Simulation summary

Compound; Case; Method; Remark; Gain in potential energy (at 1.3 fs) [eV]; Gain in potential energy (at 11.6 fs) [eV]; Gain in potential energy (at 22.4 fs) [eV]; Gain in potential energy (at 33.9 fs) [eV]; Gain in potential energy (at 47.1 fs) [eV]; Gain in potential energy (at 63.3 fs) [eV]
rearranged form of amorphous SiO2 with F; one impact of a neutral 25 eV Xe atom, incident along the normal, on a line that passes 0.56 Å from F 1.4 Å below the top and 0.92 Å from Si 2.3 Å below the top, slab at 0 K, depths below the host's highest atom, negative above it; r2SCAN molecular dynamics; "the total energy wasn't well conserved; one trajectory, not a mean; a learned potential made the glass"; -0.03; 0.09; 1.24; 4.48; 4.79; 9.59